Computed values

- Sb_2 cluster on the bare buckled-dimer Si(100) surface in its p(2×2) cell, putative global minimum, unreacted with the surface: DFT (PBEsol) (remark: the same calculation in r2SCAN+rVV10 missed its lab check) average binding energy per atom of the supported cluster, free-atom reference (positive = bound) 3.95 eV